Computed values

With DFT (PBEsol), we obtain for BaZrSiO5 [C2/c] a mean distance from Zr to its 6 nearest neighbours of 2.103 Å.